According to HSE (33% exact exchange) defect energies in mass action, GaP, doped with 10^17.5 cm⁻³ C and 10^17.3 cm⁻³ S, grown at 1000 °C with anion share 0 has a log10 of the holes per cm³ of 17.01.
At the PBE level, the Si–Si(O)(O) dimer terminated by H (left) and NH₂ (right) shows a strain and crowding energy of 0.63 eV per dimer and an ionisation energy of 3.94 eV.
At the VASP (HSE06 on PBE+U geometries) level, an impurity atom of arsenic in the AlN lattice shows a level above the valence edge of 1.236 eV, a log10 of the hole capture coefficient of -10.6 cm³/s and a radiative electron capture coefficient of 3.27 10⁻¹³ cm³/s.
According to r2SCAN, YPt₃ in No. 194 (no spin) has a density of 16.07 g/cm³, a cohesive energy of 6.29 eV/atom and a states at Fermi level of 0.877 per eV per atom.
At the DFT code (PBEsol) level, HfO2: monoclinic HfO2 with 1 O and 4 H added, in charge state +2, structure 7d318e shows an energy from the start of -0.44 eV.
According to HSE06 defect and phase energies in mass action, InSe containing 10^17.5 Cd atoms/cm³, grown at 600 °C and anion richness 0 (0 = anion-poor, 1 = anion-rich) has a supersaturation of -0.107 eV.
According to our DFT code (PBEsol), Ru: the Ru(0001) surface with 1 C, 1 Ru and 3 H added, structure 184bef has an energy from the start of -0.09 eV.
According to HSE (33% exact exchange) defect and phase energies in mass action, a crystal of GaP with zinc doping of 10^16.97 per cm³, thermally annealed at 475 °C following 800 °C growth at anion share 0.75 under hydrogen at 10^−1 bar has a supersaturation of -0.769 eV.